Calculated properties

| Crystal | Symmetry | Case | Functional | Remark | Result |
|---|---|---|---|---|---|
| Si3N4 on the polar faces of Al0.25Ga0.75N | - | Al atom (bonded to 1 H at 1.76 Å and 4 N at 1.93 to 1.98 Å; bonded to the added H; 5.8 Å into the Al0.25Ga0.75N from the interface at the metal face (0001) of Al0.25Ga0.75N) at interstitial H (charge -1; 5.1 Å into the Al0.25Ga0.75N from the interface at the metal face (0001) of Al0.25Ga0.75N) in a stack | HSE06 ΔSCF | atoms' shifts narrowly missed their lab check; one small model of the interface; the frozen core made Al's shifts 12% off in test molecules | Al 2p binding energy minus its average over interior sites of the Al₀.₂₅Ga₀.₇₅N without the defect -0.68 eV |
| a-SiC:H with 42 at.% H (modeled as Si₄₀C₄₄H₆₀) | - | reaction Si-H + H2S → Si-SH + H2 of one molecule with one Si-H bond, attacked Si[1H, 1C, 2Si] on a typical 1.48 Å bond, leaving H[1Si] | r2SCAN+rVV10 | this method missed its lab check on reaction energies; the glass is a bond-switching model | net reaction energy (zero at infinitely separated molecule and glass, byproduct evolved as free gas, exothermic negative) 0.36 eV |
| cubic AlMo₃ | No. 223 | neutral Mo vacancy defect, chemical potentials bounded by the elemental phases or spontaneous vacancy formation, competing compounds not considered | PBEsol on r2SCAN geometries | not checked against measurements | formation energy under Mo-rich conditions 3.35 eV; formation energy under Al-rich conditions 3.03 eV |
| hexagonal GaN | - | Mn-O pair (Mn(Ga)–O(N)), lowest-energy structure taken separately for each charge | DD-r2SCAN | the pair may not be bound; not checked against measurements | (2+/1+) defect level above the top of the valence band 0.45 eV; pressure coefficient of ε(+2/+1) − E_V 2 meV/GPa; pressure coefficient of the (+2/+1) transition level relative to the conduction band, as depth below the CBM 35 meV/GPa |
| amorphous 10:1:1 indium-gallium-zinc oxide | - | O atom (bonded to 3 In and 1 Zn; 3.02 Å from the defect) at interstitial H (charge -1; as a hydroxyl; nearest metals In at 2.7 Å, In at 2.8 Å, Zn at 2.9 Å, In at 3.2 Å and In at 3.3 Å) | r2SCAN | such values missed their lab check; a learned potential made the glass; it may ionize in a larger cell; metals trap two of the electrons, and in HSE06 such forms are almost never as stable as charge +1 | ¹⁷O quadrupolar coupling constant C_Q -1.28 MHz; quadrupolar asymmetry parameter η_Q 0.55 |
| N on O's site with added H near the interface of amorphous Al2O3 on amorphous InGaZnO4 | - | 0.2 Å into the amorphous InGaZnO4 from interface 1 | r2SCAN | one site in one model; the glass itself may hold the carrier; the passivant doesn't stay bonded at the defect; includes a wider rearrangement of the stack; an unsure charge correction; its depth differs with its charge; the same calculation in HSE06 missed its lab check | trap energy E_T − E_V for the +6/+5 transition, with respect to the a-InGaZnO₄ valence band 0.97 eV |
| breaking of the Si–Br bond in SiH₃-Br by aqueous HF₂⁻ | - | extra explicit waters: 3, etchant: 1 M, mechanism: associative | r2SCAN-D4/SMD//B3LYP-D4 | this method missed its lab check; the change with temperature is unreliable; rough, as its top isn't a saddle | log10 of the pseudo-first-order Eyring rate constant per bond in s⁻¹ at 80 °C and 1 mol/L etchant 8.2 |
| OH-terminated amorphous InGaZnO₄ (6.9 OH nm⁻²) | - | Mo atom (in F4Mo; bonded to 4 F, and to 2 O of the surface) of the adsorbed product of the step O-H* + O-MoF5* → (O)2MoF4* + HF (earlier: MoF6 binds at O-H and loses F as HF), 0.86 nm⁻² coverage | r2SCAN ΔSCF on r2SCAN+rVV10 geometries | not checked against measurements; one small patch, and a learned potential made the glass; the surface is metastable, as it has a lower form; the product may have lower forms; less sure, as electrons probably drifted into a level that the hole pulls down; less sure for a transition metal in a compound | Mo 3d5/2 chemical shift referenced to the molybdenum atom bonded to 6 F in the free MoF₆ molecule -5.07 eV; electronic relaxation part of the molybdenum 3d5/2 XPS shift, referenced to Mo attached to 6 F in MoF₆ vapour -2.23 eV |
| reaction Ta(HN(CH3)2)(N(CH3)2)3N* → Ta(N(CH3)2)3N* + HN(CH3)2* on N-terminated ε-TaN(10-11) | - | - | rev-vdW-DF2 | this method puts whole depositions too far uphill | reaction energy E_rxn, non-interacting separate adsorbates -1.60 eV |
| gas-phase dissociative electron attachment e⁻ + MnCp(CO)(PH3) → MnCp(PH3)⁻ (as loosely held pieces) + CO | - | - | ωB97M-V//ωB97X-D3(BJ) | not checked against measurements; a ground state's spin is unsure | 0 K thermochemical threshold energy 0.30 eV |
| elementary step CH₃OH* → CH₃* + OH* on Ru(0001) at an O precoverage of 11.8 nm⁻² | - | A = 1.02 nm² | optB88-vdW//rev-vdW-DF2 | not checked against measurements | reaction energy E_rxn, non-interacting separate adsorbates 0.47 eV |
| Si3Ge (P-4m2) with Be on 2.08% of the Si sites (7.5×10²⁰ cm⁻³) | - | ordered alloy, periodic array of neutral dopants, site beside 2 Si and 2 Ge, at the undoped r2SCAN lattice, site symmetry mm2, no spin-orbit coupling | TASK on r2SCAN geometries | not checked against measurements; another form is close in energy, and other methods may prefer it | E_c(0.33 of Γ→Z) − E_CBM in the undoped host 0.254 eV; doping-induced change in the energy of the conduction valley at 0.33 of the way along Γ→Z relative to the CBM 0.003 eV |
| decomposition of surface-bound O₃ to surface-bound O₂ and O on Ir(211) already carrying 9.1 O adatoms per nm² | - | A = 1.09 nm² | harmonic transition-state theory on optB88-vdW//rev-vdW-DF2 | the same calculation in rev-vdW-DF2 missed its lab check on clean surfaces' barriers; the layer rearranges into a higher form than its reference, and a lower one may exist; an adsorbed state may be short-lived; it may split as it lands; the layer has a lower arrangement that the search missed; the search may have missed a lower arrangement of the layer; no saddle, as the path falls straight to the products | lg(k_fwd/s⁻¹) at 200 °C 10.2; lg(k_fwd/s⁻¹) at 300 °C 10.6; lg(k_fwd/s⁻¹) at 400 °C 10.8 |
| Ga7AlAs8 | F-43m | Sn on As's site, an ordered alloy, on the 16e site with 4 Ga neighbours at a mean 2.46 Å | r2SCAN | - | unpaired electron count at charge 0 1; unpaired electron count at charge -1 0.0; Sn local moment for q = 0 (PAW sphere) 0.14 Bohr magnetons |
| the reaction RhCl(PF3)2* → Rh(PF3)2* + Cl* on Rh(211) precovered with 7.3 CO per nm² | - | 1.78 nm² cell | rev-vdW-DF2 | - | d_TS(Rh-Cl), breaking bond 2.75 Å; ν_imag of the transition state (magnitude, slab frozen) 21 1/cm; Q_ads^TS (Bader, net) -0.10 e; ZPVE correction to the forward barrier height 0.01 eV |
| a single B adatom on Zn(0001) | - | - | transition-state theory on RPBE | the same calculation in r2SCAN+rVV10 missed its lab check on barriers; the adatom is metastable, as it's lower once it enters or rearranges the surface; the adatom is partly embedded, or the surface buckles under it; the prefactor is assumed, and may be tenfold off | rate constant k_hop(25 °C) per path, easiest direction 1.3e+06 s⁻¹; rate constant k_hop(100 °C) per path, easiest direction 3.5e+07 s⁻¹; rate constant k_hop(250 °C) per path, easiest direction 1.7e+09 s⁻¹; rate constant k_hop(400 °C) per path, easiest direction 1.5e+10 s⁻¹ |
| surface reaction WOF₄_ad → WF₄_ad + O_ad on Si-terminated WSi₂(112) (tetragonal phase) in the presence of 7.2 coadsorbed H per nm² | - | A = 1.24 nm² | r2SCAN+rVV10//rev-vdW-DF2 | the same calculation in rev-vdW-DF2 missed its lab check on clean surfaces' barriers; DFT didn't follow the whole path | reaction barrier measured from the adsorbed reactant 1.03 eV; energy of the activated complex relative to the reactant in the gas phase 0.44 eV |
| a-InZnO (In:Zn = 1:2) | - | O atom (bonded to 4 Zn; 3.06 Å from the defect) at an O vacancy holding one H (charge +1; as H on metal; the missing O was bonded to 1 In and 3 Zn; nearest metals Zn at 1.9 Å, Zn at 1.9 Å, In at 2.4 Å, Zn at 2.8 Å and In at 3.0 Å) | HSE06 on r2SCAN geometries | such values missed their lab check; a learned potential made the glass; includes a lasting rearrangement of the glass | ¹⁷O quadrupolar coupling constant C_Q 1.76 MHz |
| amorphous In-Zn oxide (In:Zn = 1:5) | - | Zn atom (bonded to 4 O at 1.96 to 2.02 Å), defect-free, quenched sample 6 | r2SCAN | such values missed their lab check; a learned potential made the glass | ⁶⁷Zn quadrupole coupling C_Q (eQV_zz/h) -12.5 MHz; quadrupolar asymmetry parameter η_Q 0.53 |
| aqueous-phase Si-C bond scission by acidic hydrolysis (H₃O⁺) in the Si(OH)₃-CH₂Si(OH)₃ cluster model of SiC or SiCO | - | explicit solvation by 3 extra waters, 1 molar etchant, dissociative channel | r2SCAN-D4/SMD//B3LYP-D4 | this method missed its lab check; probably too high, as the hydronium must stay beside the bond | overall free-energy barrier ΔG‡ (25 °C, largest climb from the reactants or any earlier minimum) 143.6 kJ mol⁻¹; log10 of the pseudo-first-order Eyring rate constant per bond in s⁻¹ at 25 °C and 1 mol/L etchant -12.4 |
| β-phase Ga₂O₃(010), clean and reconstructed | - | recoil ejection of Ga from the surface, PKA: Ga with 4 Ga–O bonds to the surface, depth from topmost atom: 0.29 Å, direction: outward normal, cell: 1.37 nm², temperature: 0 K | r2SCAN | - | mean Ga-O bond length between it and the substrate before the kick 1.88 Å; q_Bader of the kicked Ga (before the kick) 1.83 e; mean Bader charge on the bonded O neighbors before the kick -1.23 e |
| AlI* on Al/Rh-terminated RhAl(110) precovered with 13.8 F*/nm² | - | A = 1.01 nm² | RPBE//rev-vdW-DF2 | the same calculation in rev-vdW-DF2 missed its lab check on clean surfaces; the surface itself rearranges; the layer rearranges into a lower form than its reference; an adsorbed state may be short-lived; may include a further rebuilding of the surface; the layer is metastable | binding energy to the surface (negative if bound) -2.80 eV; E_ads − E_ads(clean surface), positive if weaker -0.11 eV |
| Ti diffusion along the Σ3 (112)[1-10] symmetric tilt grain boundary in fcc Al | - | - | RPBE | the same calculation in r2SCAN missed its lab check | segregation energy from the Al lattice interior, most stable bulk site as reference (negative = stable segregation) -0.09 eV |
| hexagonal B₂Ta | No. 191 | vacancy-assisted Mn migration, on the Ta sublattice, in a pair with one Ta vacancy | r2SCAN | - | Bader charge on Mn at the saddle point 0.67 e; magnetic moment of Mn at the transition state 2.57 Bohr magnetons; relaxation volume ΔV_rel at the transition state 1.0 Å³; d_min(Mn-B) at the TS 2.15 Å; d_min(Mn-Ta) at the TS 2.51 Å |
| hydroxylated bixbyite In2O3(111), with 3.4 bridging OH per nm² | - | C atom (in C2H6GaO; bonded to 2 H, C and Ga) of the adsorbed product of the step O-GaEt2* + H2O → O-GaEt(OH)* + C2H6 (earlier: GaEt3 binds at O-H and loses Et as C2H6), coverage 0.56 per nm² | PBEsol ΔSCF on r2SCAN+rVV10 geometries | its lab check passed, but had no case like this; the product may have lower forms | BE(C 1s) relative to E_vac of the surface prior to adsorption (single-line experimental calibration) 288.54 eV |
| a-InGaO (In:Ga = 2:1) | - | O atom (bonded to 3 In and 1 Ga; 2.94 Å from the defect) at an O vacancy with one H 2.6 Å away (charge -1; as H on metal; the missing O was bonded to 3 In and 1 Ga; the metals nearest to the vacant site are In at 1.7 Å, Ga at 2.2 Å, In at 2.2 Å, Ga at 2.5 Å and Ga at 3.5 Å) | LAK on r2SCAN geometries | such values missed their lab check; a learned potential made the glass; metals trap two of the electrons, and in HSE06 such forms are almost never as stable as charge +1 | ¹⁷O quadrupolar coupling constant C_Q 2.75 MHz |
| gaseous SbCl2(NiPr2) | - | name: dichloro(diisopropylamido)antimony | G0W0@ωB97X-D3(BJ)//ωB97X-D3(BJ) | not checked against measurements | E_B of occupied level 14 (numbered from the HOMO, degenerate levels grouped) 15.2 eV; E_B of occupied level 15 (numbered from the HOMO, degenerate levels grouped) 15.7 eV; E_B of occupied level 16 (numbered from the HOMO, degenerate levels grouped) 16.6 eV; E_B of occupied level 17 (numbered from the HOMO, degenerate levels grouped) 17.4 eV; E_B of occupied level 18 (numbered from the HOMO, degenerate levels grouped) 19.1 eV; E_B of occupied level 19 (numbered from the HOMO, degenerate levels grouped) 20.2 eV |
| clean TiC(100) surface with an adsorbed Al_6 cluster | - | minimum-energy configuration found, non-reacted with the surface | RPBE | the same calculation in r2SCAN+rVV10 missed its lab check; a much lower form may have been missed; a larger cell may hold a lower, longer shape | dissociation energy for loss of one atom as an isolated adatom 1.52 eV |
| c-Si | - | Pt-S pair (Pt(Si)–S(Si)), charge 0, spin 1, about C3v symmetry, nucleus: Si with 4 Si at 2.36 Å, 5.94 Å from the atom with the most spin, mean of 6 alike | DD-PBE0 on HSE06 geometries | the ground state is unsure; sensitive to the k-mesh | Voronoi spin population of the atom 0.036 electrons |
| clean (101̄0) surface of wurtzite ZnO | - | surface Zn atom (bonded to 3 O, and to S of the adsorbate; 0.1 Å above the adsorbate-free surface's top heavy atom; Zn-O 1.96 to 2.09 Å, Zn-adsorbate S 2.34 Å) beside reacted H2S (split into SH (on Zn) and H (on O)), 0.75 nm⁻² coverage | r2SCAN on r2SCAN+rVV10 geometries | other products may be lower | ground-state Bader charge of Zn 1.20 e; final-state Bader charge of Zn, including the core-hole charge 1.74 e |
| aqueous conversion of [Ce(C6H4O2)2(OH)(H2O)]²⁻ (roughly trigonal prismatic, doublet, ligand bound by 4 phenolic O) to [Ce(C6H4O2)2(OH)(H2O)2]²⁻ (octahedral, doublet, ligand bound by 3 phenolic O) | - | balanced by liquid water; ligand, in any protonation state: catecholate | LC-ωPBE-D3(BJ)/SMD//B3LYP-D4 with no outer waters | not checked against measurements | standard Gibbs energy change (ΔG°, 25 °C) 16.9 kJ mol⁻¹ |
| the transition state of the gas-phase silylation Mo(CH2CHCH2)Cp(CO)2 + Si2Cl6 → Mo(SiCl3)Cp(CO)2 + SiCl3CH2CHCH2 | - | singlet path | ωB97X-D3(BJ) | - | interatomic distance R(Si-C) of the incipient bond 1.88 Å; Si–C Mayer bond order (forming bond) 0.97 |